DFT results

crystal & case & theory & remark & result \\
\hline
surface step SiHOC(CF₃)(CHC(CF₃)(O))* → SiOC(CF₃)(CHC(CF₃)(O))* + H* on the Ir(100) surface & - & r2SCAN+rVV10//rev-vdW-DF2 & the same calculation in rev-vdW-DF2 missed its lab check; the barrier may be far too high, as the top wasn't joined to the reactant; no saddle, as the path falls straight to the products & energy of the proposed path's top above the adsorbed reactant 0.81 eV \\
Al(C₂H₅)₂I* → Al(C₂H₅)₂* + I* on θ-CuAl₂(101) (Al/Cu-terminated) & - & r2SCAN+rVV10//rev-vdW-DF2 & the same calculation in rev-vdW-DF2 missed its lab check; a bond is so stretched that an adsorbate may be little more than its pieces; no saddle was found on the path; the top lies below the separated reactants or products & energy of the proposed path's top above the adsorbed reactant 0.00 eV \\
reaction Co(tmeda)Cl2* → Co(tmeda)Cl* + Cl* on Si-terminated CoSi2(111) precovered with 6.1 I per nm² & 1.49 nm² cell, tmeda: tetramethylethylenediamine & r2SCAN+rVV10//rev-vdW-DF2 & the same calculation in rev-vdW-DF2 missed its lab check on clean surfaces' barriers; an adsorbed state may be short-lived; the layer rearranges into a higher form than its reference, and a lower one may exist; the search may have missed a lower arrangement of the layer; no saddle, and the path may rise further & energy of the proposed path's top above the adsorbed reactant 0.09 eV \\
reaction Mo(PF₃)₄* → Mo(PF₃)₃* + PF₃* on Mo/Si-terminated tetragonal MoSi₂(110) & - & rev-vdW-DF2 & this method missed its lab check; an earlier saddle may be higher; no saddle was found on the path & energy of the proposed path's top above the adsorbed reactant 0.32 eV \\
reaction AlH(EtCp)* → Al(EtCp)* + H* on Al/Ru-terminated RuAl(110) & - & optB88-vdW//rev-vdW-DF2 & the same calculation in rev-vdW-DF2 missed its lab check; an adsorbate's ring lies on the surface, and has nearly left its metal; no saddle, as the path falls straight to the products; the top lies below the separated reactants or products & energy of the proposed path's top above the adsorbed reactant -0.11 eV \\
scission of surface-bound Ni(CO)₄ into surface-bound Ni(CO)₃ and CO on the Al/Ni termination of NiAl(110) & - & r2SCAN+rVV10//rev-vdW-DF2 & the same calculation in rev-vdW-DF2 missed its lab check; no saddle was found on the path & energy of the proposed path's top above the adsorbed reactant 0.00 eV; energy of the proposed path's top relative to the gas-phase reactant -2.12 eV \\
surface reaction IrCl(CO)₃* → Ir(CO)₃* + Cl* on IrAl (110), Al/Ir-terminated, carrying 5.9 Cl per nm² beforehand & periodic surface cell of 1.02 square nanometres & rev-vdW-DF2 & this method missed its lab check on clean surfaces' barriers; the layer rearranges into a higher form than its reference, and a lower one may exist; an adsorbed state may be short-lived; the barrier may be far too high, as the top wasn't joined to the reactant; no saddle, as the path falls straight to the products & energy of the proposed path's top above the adsorbed reactant 0.58 eV \\
cleavage of HCOOH* into COOH* and H* on the (10-15) face of ruthenium predosed with 2.4 Me-amd per square nanometre & 1.69 nm² cell, Me-amd: N,N'-dimethylacetamidinate & RPBE//rev-vdW-DF2 & no saddle, as the path falls straight to the products; the reactant is unbound in this method, so this means little & energy of the proposed path's top above the adsorbed reactant 0.35 eV \\
scission of surface-bound Si₃H₈ into surface-bound SiH₃SiH₂ and SiH₃ on the Si/Ti termination of Ti₅Si₃(0001) & - & r2SCAN+rVV10//rev-vdW-DF2 & the same calculation in rev-vdW-DF2 missed its lab check; run without spin, with rev-vdW-DF2's change with spin added; the program warned about an electronic state; it probably has a faster way to split; no saddle, as the path falls straight to the products; the top lies below the separated reactants or products & energy of the proposed path's top above the adsorbed reactant -0.04 eV; energy of the proposed path's top relative to the gas-phase reactant -2.78 eV \\
reaction AlCl₃* → AlCl₂* + Cl* on Al-terminated Al₃Ta(110) precovered with 3.6 N(CH₃)₂ per nm² & periodic surface cell of 1.4 square nanometres & rev-vdW-DF2 & this method missed its lab check on clean surfaces' barriers; no saddle, and the path may rise further & energy of the proposed path's top above the adsorbed reactant 0.89 eV; energy of the proposed path's top relative to the gas-phase reactant -0.89 eV \\
the reaction Si2Cl6* → SiCl2SiCl3* + Cl* on Si-terminated NbSi2(10-12) precovered with 6.5 CH3 per nm² & 1.53 nm² cell & optB88-vdW//rev-vdW-DF2 & the same calculation in rev-vdW-DF2 missed its lab check on clean surfaces' barriers; the surface itself rearranges; the layer rearranges into a higher form than its reference, and a lower one may exist; may include a further rebuilding of the surface; no saddle, and the path may rise further & energy of the proposed path's top above the adsorbed reactant 1.61 eV \\
the reaction Si3H8* → SiH3SiH2* + SiH3* on Si-terminated tetragonal WSi2(112) precovered with 9.6 CO per nm² & 1.24 nm² cell & optB88-vdW//rev-vdW-DF2 & the same calculation in rev-vdW-DF2 missed its lab check on clean surfaces' barriers; the surface itself rearranges; the layer rearranges into a lower form than its reference; the layer has a lower arrangement that the search missed; counts from the reactant's rearranged layer; the search may have missed a lower arrangement of the layer; may include a further rebuilding of the surface; the layer is metastable; a lower path may have been missed; no saddle, and the path may rise further & energy of the proposed path's top above the adsorbed reactant 2.77 eV \\